DFT results

Formula	Symmetry	Functional	K_0 [GPa]
NaTl2NbSe4	I-42m	GGA-PBEsol	24